| crystal | symmetry | case | theory | remark | result |
|---|---|---|---|---|---|
| bcc molybdenum | - | N_i defect, most stable configuration on the diffusion path | DFT-PBEsol | this method missed its lab check | defect relaxation volume 7.4 Å³ |
| oxygen vacancy (V_O) in low-density amorphous InGaZnO4 (ρ = 4.75 g/cm³) | - | simulation cell of 168 atoms, sample ID 3 | DD-PBE0 + transition-state theory with r²SCAN prefactors | a learned potential made the glass; not checked against measurements | log10 D (cm²/s) at 100 °C, q = +2 -23.0; log10 D (cm²/s) at 200 °C, q = +2 -18.2; log10 D (cm²/s) at 300 °C, q = +2 -15.0; log10 D (cm²/s) at 400 °C, q = +2 -12.8 |
| OH-terminated amorphous SiO2 (4.1 OH nm⁻²) | - | etch step (*O)3SiF + H2(g) → (*O)2SiHF + *OH (H2 breaking the Si-O back bond), 1.45 nm² slab cell, reaction at the Si with starting bonds of 1.58 Å to F and 1.60, 1.61 and 1.63 Å to O, of which the 1.63 Å one is cleaved | r²SCAN+rVV10 | one patch of a glass that a learned potential made; one site of one small amorphous model; the reference surface relaxed to a lower form; the surface is metastable, as it has a lower form; charges from the smooth valence density | combined Bader charge at the saddle point of the atoms originally in the gas phase -0.05 e; q_Bader summed over the atoms from the gas (adsorbed product state) 0.00 e |
| isolated neutral Ne–Os diatomic system | - | pair energy minus the sum of the isolated-atom energies, lowest state found | scalar-relativistic ωB97M-V | not checked against measurements | potential energy of interaction with the atoms 0.25 Å apart 7267.0 eV; potential energy of interaction with the atoms 0.3 Å apart 4653.4 eV; potential energy of interaction with the atoms 0.35 Å apart 3098.6 eV; potential energy of interaction with the atoms 0.4 Å apart 2149.3 eV; potential energy of interaction with the atoms 0.45 Å apart 1536.5 eV; potential energy of interaction with the atoms 0.5 Å apart 1117.3 eV |
| Ta-substituted 2H-MoTe2 (P63/mmc, 12.5% of the Mo sublattice, 1.6×10²¹ dopants/cm³) | - | layered crystal in bulk form, neutral dopant superlattice, r2SCAN+rVV10 cell parameters of the undoped host, SOC excluded | r²SCAN on r²SCAN+rVV10 geometries | not checked against measurements; the sampled k-points may miss some valleys | distance of EF below the VB edge (undoped host, equal number of holes, jellium countercharge) 0.228 eV |
| single Cl-for-O substitution in an amorphous oxide with cation composition In:Ga:Zn = 3:2:1 | - | site-averaged | HSE06 (relaxed in HSE06) | a learned potential made the glass; not checked against measurements; some of its traps are shallow in r2SCAN, and may ionise in a larger cell | (+/-) transition level below the conduction band -0.89 eV |
| OH-terminated amorphous HfO2 (6.7 OH nm⁻²) | - | surface O atom (bonded to H and 2 Hf, and to Hf of the adsorbate; donating an H bond to O; 2.6 Å below the adsorbate-free surface's top heavy atom) beside intact adsorbed Hf(OMe)4, surface coverage 0.84 nm⁻² | r²SCAN+rVV10 | one small patch, and a learned potential made the glass | d_O-H 1.05 Å; O-Hf bond length (min) 2.09 Å; longest O-Hf bond distance 2.29 Å; r(O_surf–Hf_ads) 2.32 Å; H···O distance as donor D in D–H···O 1.40 Å |
| near-interface N dangling bond back-bonded to two Ga and one Al for SiO2 on polar Al0.25Ga0.75N faces | - | 1.1 Å into the Al0.25Ga0.75N from its (000-1) nitrogen-face interface with SiO2 (interface 2) | TASK | one site in one model; shallow levels aren't counted | stable defect charge at EF − EV = 0, with EV that of Al0.25Ga0.75N 0.00 e; stable charge state for the Fermi level at the Al0.25Ga0.75N conduction band minimum -1 e |
| (2×1) Si0.5Ge0.5(100) with one chlorine atom chemisorbed on each atom of the surface dimers | - | etch step (*Ge)(*Si)GeCl2 + Cl2(g) → (*Si)GeCl3 + *GeCl (Cl2 breaking the Ge-Ge back bond; once the site has reacted with 1 Cl2), at the Ge that starts bonded to Cl at 2.18, Cl at 2.27, Si at 2.44 and Ge at 2.52 Å, whose 2.52 Å bond breaks, 1.22 nm² cell | transition-state theory on HSE06-D3(BJ)//r²SCAN+rVV10 with a ωB97M-V cluster correction | r2SCAN+rVV10 missed its lab check on barriers; a lower path may exist; includes the strain of a crowded layer; one random arrangement of the alloy | decadic logarithm of the barrier-crossing frequency per vacant site in s⁻¹ from the gas at 1 Torr and 25 °C -10.6; decadic logarithm of the barrier-crossing frequency per vacant site in s⁻¹ from the gas at 1 Torr and 250 °C -4.9; decadic logarithm of the barrier-crossing frequency per vacant site in s⁻¹ from the gas at 1 Torr and 600 °C -1.8; log₁₀[k(25 °C)/s⁻¹] for reaction from the adsorbed complex -2.2 |
| wurtzite Al0.67Sc0.33N with Ti on 12.5% of the cation sites and compensating vacancies on 4.17% of the cation sites | - | stress-free, one quasi-random Al24Sc16Ti6N48 cell, lowest unconstrained path found for polarization reversal in 48 formula units | DFT-r2SCAN | not checked against measurements; the saddle is unconfirmed | switching barrier Eb 18.6 meV per formula unit |
| zinc-blende aluminum arsenide | - | Co_Al defect, net charge: -1, number of unpaired electrons: 3 | DFT-HSE06 | - | nearest-neighbor Co–As distance (4 As atoms) 2.44 Å; spring constant along the Co–As axis for each of the 4 nearest As atoms 5.1 eV/Å² |
| the gas-phase dissociative electron attachment e⁻ + Pt(CO)4 → Pt(CO)3⁻ + CO | - | - | r²SCAN-D4//ωB97X-D3(BJ) | not checked against measurements | thermochemical threshold at 0 K -0.81 eV |
| wurtzite GaN | P63mc | Ge on N's site, charge +2, spin 3/2, about C3v symmetry, nucleus: N with 4 Ga at 1.90 to 1.96 Å, 3.32 Å from the atom with the most spin, mean of 3 alike | DFT-HSE06 | - | Np↑ − Np↓ in the atom's PAW sphere 0.052 electrons |
| clean GaAs(110) | - | N atom (in C2H6N; bonded to 2 C, and to Ga of the surface) of the adsorbed product of the step Hf(NMe2)4 → Hf(NMe2)3* + NMe2*, surface coverage 0.74 nm⁻² | PBEsol ΔSCF on r²SCAN+rVV10 geometries | not checked against measurements; the product may have lower forms | N 1s binding energy minus that of N bonded to 2 C and one Hf in Hf(NMe2)4 gas -0.79 eV |
| reaction RuCl4(g) + 2/3 B2H6(g) → Ru(s) + 4/3 BCl3(g) + 2 H2(g), per Ru atom deposited | - | - | RPBE//rev-vdW-DF2 | this method missed its lab check, putting depositions too far uphill | reaction energy (electronic) -3.28 eV; reaction free energy at 200 °C with each gas at 1 bar -4.32 eV; reaction free energy at 300 °C with each gas at 1 bar -4.48 eV; reaction free energy at 400 °C with each gas at 1 bar -4.65 eV |
| Si(110) with H termination away from the reaction site | - | reaction NH3(g) → NH2* + H* (dissociative adsorption) at two bonded surface atoms (bare Si and bare Si), 1.25 nm² surface cell | RPBE//r²SCAN+rVV10 | r2SCAN+rVV10 missed its lab check on barriers | activation energy with respect to the adsorbed reactant 1.00 eV; energy of the transition state above the separated reactants 0.03 eV; backward reaction barrier 1.87 eV |